| formula | symmetry | functional | remark | magnetic moment [Bohr magnetons per atom] |
|---|---|---|---|---|
| Cu1 Gd3 O6 | P-1 | DFT (r2SCAN) | - | 0.00 |
| Cs1 O2 Sc1 | C2/c | r²SCAN+rVV10 | - | 0.00 |
| B2 Be2 O5 | C2 | hybrid DFT (HSE06) | - | 0.00 |
| Bi3 Mg4 | P-3m1 | r²SCAN+rVV10 | - | 0.00 |
| B2 C6 Cs3 | R-3m | r²SCAN+rVV10 | the magnetic order is undecided | 0.05 |
| Ga1 Re1 W3 | P4/nmm | DFT (r2SCAN) | - | 0.00 |
| Mg1 Zn4 Zr1 | F-43m | DFT (r2SCAN) | - | 0.00 |
| Be1 O4 W1 | F-43m | HSEsol | - | 0.00 |
| Sc9V6C14 | C2/m | DFT (r2SCAN) | - | 0.00 |
| B2 Mo2 Ti1 | P4/mbm | DFT (r2SCAN) | - | 0.00 |
| Ge1 Mg6 Te8 | P-42m | r²SCAN+rVV10 | - | 0.00 |
| Ba1 O6 Pd1 Te2 | C2/m | r²SCANh | - | 0.00 |
| beta-HfB2O5 | - | PBE0 | - | 0.00 |
| Ge2 Pb1 S14 Y6 | P3 | DFT (r2SCAN) | - | 0.00 |
| Bi3 Rh1 Se8 Y12 | C2/m | DFT (r2SCAN) | - | 0.00 |
| In4 Pt2 Sc5 | Pbam | DFT (r2SCAN) | the magnetic order is undecided | 0.03 |
| RaCa2La9Cu6N12 | Amm2 | DFT (r2SCAN) | - | 0.00 |
| Bi3 O5 Ti10 | C2/m | DFT (r2SCAN) | - | 0.00 |
| NbNi2 | Immm | DFT (r2SCAN) | - | 0.00 |
| Bi2 Ni1 O4 | P4/ncc | r²SCAN+rVV10 | - | 0.00 |
| Au1 In1 Pd2 | P4/mmm | DFT (r2SCAN) | - | 0.00 |
| Li1 Sc1 Te2 | R-3m | r²SCAN+rVV10 | - | 0.00 |
| Sc9Pt10 | I4/m | DFT (r2SCAN) | - | 0.00 |
| In3 Rh1 | P42/mnm | DFT (r2SCAN) | - | 0.00 |